Pt5Pd (P4/mmm) / PBEsol / ρ_ph(300 K) in the ab plane: 9.002 μΩ cm / phonon-limited resistivity along the c axis at 300 K: 9.981 μΩ cm / electron-phonon interaction constant lambda: 0.449 / conduction-electron mean free path at 300 K: 5.977 nm
CaPbMo2O8 (I-4) / PBEsol / average volume per atom: 13.8 Å3/atom